Calculated properties

[r2SCAN+rVV10] an adatom of Al on free-standing monolayer 1T-SnS2 (remark: a further charge may be stable): stable defect charge q (EF = midgap) = 1 e
[optB86b-vdW] bilayer of GaSe-type GaInS2 (S-In-Ga-S from the bottom) on GaSe in AbbA BaaB stacking, sites lettered from the bottom, anions in capitals, strained to a common lattice (remark: not checked against measurements; sensitive to the choice of valence shells): vertical separation between the closest atomic planes of neighboring layers = 3.137 Å
[r2SCAN molecular dynamics] ordered In0.5Ga0.5As, indium recoil atom, CuAu-ordered zinc blende structure, bonded to 4 As, 144-atom cell at 0 K, kicked about 3° off [001], 50° from pointing at a bonded neighbour, on a line that passes 2.0 Å from the As atom 1.7 Å ahead (remark: not checked against measurements): minimum recoil energy to leave any persistent lattice defect = 18.0 eV, threshold displacement energy for Frenkel pair formation (not necessarily involving the struck atom) = 18.0 eV
[BEEF-vdW on rev-vdW-DF2 geometries] clean ruthenium (0001) surface, ordered monolayer of the sulfonic acid C10H5F17O3S (R-SO3H → RSO3* + ½ H2, R = 1H,1H,2H,2H-perfluorodecyl), 2.65 molecules per nm², 1 per cell (remark: not checked against measurements): average reaction energy per adsorbate (uncoated surface and gas as reference, negative = favourable) = -2.18 eV, WF of the uncoated surface = 5.24 eV
[r2SCAN] InGaZnO4 (amorphous, low density, 5.24 g/cm³), O atom (bonded to 1 In and 2 Ga; 3.84 Å from the defect) at interstitial H (charge -1; as a hydroxyl; nearest metals Zn at 2.5 Å, Zn at 2.6 Å, In at 2.8 Å, Ga at 2.9 Å and Zn at 3.1 Å) (remark: not checked against measurements; a learned potential made the glass; the structure isn't a minimum in HSE06; metals trap two of the electrons, and in HSE06 such forms are almost never as stable as charge +1; without the cell's charged background, about 0.2 eV higher per unit of positive charge; with the core hole its sign may differ): initial-state O 1s core-level shift (CLS) from the mean O binding energy in the defect-free film = 0.30 eV, O 1s binding energy shift in the initial-state approximation, relative to the same atom without the defect = 0.13 eV
[HSE06-D3(BJ)//r2SCAN+rVV10] diamond(001) (2×1), H-covered apart from the site, reaction BH2* → BH* + H* (decomposition of an adsorbed fragment; the group's H moves to a surface C atom that is bonded to its site) at the two atoms of one dimer (C-BH2 and bare C), 1.01 nm² cell (remark: r2SCAN+rVV10 missed its lab check on barriers; other bonds change too; the surface rearranged as it relaxed): activation energy for the back reaction = 0.82 eV
[HSE06 ΔSCF on r2SCAN+rVV10 geometries] hydroxylated (-111) surface of monoclinic HfO2 with 2.3 terminal and 2.3 bridging OH groups per nm², C atom (in C8H19N2OW; bonded to N and 3 C; one of 2 alike) of the adsorbed product of the step O-W(NtBu)2(NMe2)* + H2O → O-W(NtBu)2(OH)* + HNMe2 (earlier: W(NtBu)2(NMe2)2 binds at O-H and loses NMe2 as HNMe2), coverage 0.76 per nm² (remark: not checked against measurements; the product may have lower forms): core-level C 1s binding-energy shift (relative to C bonded to N and 3 C in gaseous W(NtBu)2(NMe2)2) = -0.01 eV
[RPBE] 5-atom tantalum cluster supported on clean CoSi2(111) with Si-Co-Si trilayer termination, unreacted with the surface (remark: the same calculation in r2SCAN+rVV10 missed its lab check; a larger cell may hold a lower, longer shape): energy difference between heaped or upright and flat-lying structures (former minus latter) = -0.05 eV